First-principles data

* double perovskite Ba2CaTeO6, (110) surface, outermost layer 2 O, subsurface Ba2CaTeO2: DFT (r2SCAN) surface energy 1.26 J/m²
* MnFeO(BO3) in Pnma, (110) surface, ending in half a plane of O over B, from the bulk band edges: hybrid DFT (HSE06) ionization potential 5.25 eV
* ilmenite-type magnesium metagermanate, vacant Mg site (Vac_Mg): hybrid DFT (HSE06) (remark: further charges may be stable) transition level above valence band (-1/-2) 1.65 eV, transition level below conduction band (-1/-2) 4.28 eV
* Rh1 S6 Ta2 in C2/m, No. 12: r2SCAN+rVV10 energy of formation -0.97 eV per atom
* Sc5 Se8 in C2/m, No. 12, (20-1) surface, outermost layer half a layer of Sc, subsurface 3 Se: r2SCAN+rVV10 outer atoms move out from slab middle (Sc) -0.38 Å
* Bi3.571Sb0.429GeTe7 in P-3m1, random alloy: hybrid DFT (HSE06) gaps to the conduction edge at other points (L) 1.10 eV, gaps to the conduction edge at other points (near k = (0.34, 0, 0.32)) 1.15 eV, gaps to the conduction edge at other points (near k = (0, 0.15, 0.13)) 1.20 eV
* C9H7AgN2 in P21, No. 4, vacant C site (Vac_C), Wyckoff position 2a (0.43, 0.62, 0.99): DD-RSH-CAM transition level above valence band (0/-2) 4.79 eV, transition level below conduction band (0/-2) 0.22 eV
* HfSiO4 in I41/amd, vacancy of O next to a vacancy of Si: hybrid DFT (HSE06) (remark: v_O–v_Si(+2) can rearrange into a lower defect; the host may rearrange around v_O–v_Si(+2); v_O–v_Si can rearrange into a lower defect; shallow levels aren't counted) highest stable charge 2 e
* B4 Ca1 S7 in Pmn21, No. 31, Fe dopant on a Ca site (Fe_Ca): hybrid DFT (HSE06) transition level above valence band (+1/0) 0.01 eV, transition level below conduction band (+1/0) 3.77 eV, transition level above valence band (0/-1) 2.76 eV, transition level below conduction band (0/-1) 1.02 eV
* Eu1 F1 Mo1 O4 in P21/c, No. 14, (100) surface, outermost layer O, subsurface half a layer of O, Mo, O and O: DFT (r2SCAN) theoretical gap at face 0.27 eV
* K3BAs2 in C2/c, K vacancy, site 4e at 0 0.15 0.25: r2SCAN+rVV10 with HSE06 band edges (remark: further charges may be stable) transition level above valence band (0/-1) 0.07 eV, transition level below conduction band (0/-1) 2.03 eV
* InGaZnO4 in P2/m, Sn on In's site next to a vacancy of Ga, an ordered alloy: PBE0 (remark: v_Ga can rearrange into a lower defect) binding energy (positive if they attract) (Sn_In(+1) + v_Ga(-3) → Sn_In–v_Ga(-2)) 1.04 eV
* diiridium trisulfide in Pbcn, No. 60, self-trapped electron: DFT (r2SCAN) (remark: no self-trapped carrier was found) trapping energy 0.00 eV
* Bi4 Mg1 Ni2 in Cmcm, No. 63: r2SCAN+rVV10 layer spacing in the crystal 6.33 Å, shortest contact between layers 3.42 Å
* K2LiAlH6 in R-3m, Li on K's site, site 6c at 0 0 0.29, in equilibrium with the phases into which the crystal would decompose: r2SCAN with HSE06 band edges formation energy with Fermi level at valence band top (charge 0) 1.17 eV, formation energy with Fermi level at valence band top (charge -1) 5.17 eV
* Ga1 O6 Sr2 W1 in P21/c, No. 14, (10-2) surface, outermost layer half a layer of Ga, subsurface O, from the bulk band edges: r2SCAN+U electron affinity 2.62 eV
* gadolinium titanate in C2/m, No. 12, (110) surface, outermost layer O, subsurface O and Gd: DFT (r2SCAN) moment within spheres of topmost atoms (Gd) 6.81 μB
* BaZrO3 in I4/mcm, O vacancy, site 4a at 0 0 0.25: DD-RSH-CAM (remark: further charges may be stable) transition level above valence band (+2/+1) 4.05 eV, transition level below conduction band (+2/+1) 1.77 eV, transition level above valence band (+1/0) 4.91 eV, transition level below conduction band (+1/0) 0.92 eV
* Au2 Ga2 Hf1 Zr1 in P-6m2, No. 187, (10-11) surface, outermost layer Ga, subsurface Hf and, on the other side, outermost layer Au, subsurface Zr: DFT (r2SCAN) mean surface energy 1.81 J/m², mean tensile surface stress averaged over directions 0.9 N/m
* zinc-blende aluminium arsenide, Mn hopping between interstitial positions, q = +2, unpaired electrons: 5: RPA+ on r2SCAN's orbitals migration barrier (in all three dimensions) 0.94 eV
* Ag3 Al2 Ba1 in Cmcm, No. 63, (110) surface, outermost layer half a layer of Ag, subsurface Ba: DFT (r2SCAN) work function 2.76 eV
* RbSmMo2O8 in Pbcn, Rb vacancy: r2SCAN with HSE06 band edges (remark: further charges may be stable) unpaired electrons (charge 0) 1, unpaired electrons (charge -1) 0.00
* monoclinic bismuth scandium oxide, Cl dopant on an O site (Cl_O), 8f site at (0.16, 0.46, 0.37): r2SCAN with HSE06 band edges zero phonon line (hole capture at charge 0) 3.36 eV, relaxation energy (hole capture at charge 0) 1.44 eV, mean phonon energy (hole capture at charge 0) 29 meV, classical barrier to nonradiative capture (hole capture at charge 0) 0.64 eV, emission peak if radiative (hole capture at charge 0) 1.92 eV, emission width at 300 K (hole capture at charge 0) 0.67 eV
* CsSmSiS4 in P212121, (001) surface, ending in Cs over S: r2SCAN+rVV10 (remark: 4f levels left out) theoretical gap at face 3.16 eV
* B2 K2 O6 Zr1 in R-3m, No. 166, Nb dopant on a Zr site (Nb_Zr): hybrid DFT (HSE06) transition level above valence band (+1/0) 3.01 eV, transition level below conduction band (+1/0) 2.29 eV, transition level above valence band (0/-1) 4.55 eV, transition level below conduction band (0/-1) 0.75 eV
* rutile GeO2 in P42/mnm, As on Ge's site: PBE0 metastable transition level above valence band (0/-1) 3.81 eV
* erbium(III) phosphate in I41/amd, No. 141, F dopant on an O site (F_O), at the defect's most favorable μ limit: r2SCAN with HSE06 band edges formation energy with Fermi level in mid gap 1.63 eV
* In4GeS3 in I4/mmm, (101) surface, ending in InGe over InS: DFT (r2SCAN) work function 4.18 eV
* type-II clathrate Ge in Fd-3m, Ge vacancy, site 8a at 0.12 0.12 0.12: r2SCAN with HSE06 band edges (remark: In silicon so small a cell misses the pairing of the vacancy's bonds, so +1 comes out stable, which it isn't, and in r2SCAN the levels were 0.4 eV off) unpaired electrons (charge +2) 0.00, unpaired electrons (charge +1) 1, unpaired electrons (charge 0) 0.00, unpaired electrons (charge -1) 1
* Mg1 Sc1 Se4 Y1 in Imma, No. 74, (011) surface, outermost layer half a layer of Y, subsurface Mg: r2SCAN+rVV10 filled surface states above valence top 0.40 eV, tensile surface stress averaged over directions 0.4 N/m
* calcium dioxide in C2/c, No. 15: r2SCAN with HSE06 band edges (remark: only lower bounds) p type limit above valence band -0.60 eV, n type limit below conduction band 2.66 eV
* In6 O12 Sb1 in R-3, No. 148, (21-34) surface, outermost layer InO3 (out of In4SbO6), subsurface InO (out of InO3), 2 O (out of InO3), In3SbO3 (out of In4SbO6) and InO3: DFT (r2SCAN) outer atoms move out from slab middle (O) -0.05 Å, outer atoms move out from slab middle (In) -0.32 Å